Computed values

formula  symmetry  system  method  result
cubic rubidium scandium silver bromide Rb2ScAgBr6  Fm-3m, #225  +1.5% biaxial strain in the (111) plane  DFT-HSE06  calculated band gap 4.11 eV
tetragonal strontium zirconium ruthenium oxide Sr2ZrRuO6  P4/mmm, #123  at 4 GPa  PET-OMat-S (machine-learned potential)  atomic volume 13.2 Å^3/atom